compound & space group & system & theory & result \\
\hline
K2LiAlCl6 & Fm-3m & - & DFT-LDA & absorption length at 30.4 nm (TDDFT) 103.2 nm; absorption length at 58.4 nm (TDDFT) 10.7 nm; 30.4 nm reflectivity calculated with time-dependent DFT 0.55 %; 58.4 nm reflectivity calculated with time-dependent DFT 7.0 %; optical penetration depth at 30.4 nm divided by that at 58.4 nm 9.6 \\
Li3NbO4 & Pmmn & - & DFT-LDA & ΔHf -2.70 eV/atom \\
SrScO(BO3) & Pnma & temperature: 300 & Boltzmann equation in r2SCAN & mean κ_lat at room temperature obtained by solving the phonon Boltzmann equation with r2SCAN force constants 5.25 W/mK; minimum over directions of the r2SCAN lattice thermal conductivity (LTC) at room temperature 3.84 W/mK; r2SCAN anisotropy ratio (max/min) of the lattice thermal conductivity κL at room temperature 2.1; mean phonon Γ/ω (r2SCAN, 300 K) 1.9 %; proportion of κL due to wave-like phonon tunnelling at room temperature (Boltzmann equation, r2SCAN) 7 % \\
Y2ThH9 & Immm & - & r²SCAN & calculated E_gap 0.00 eV \\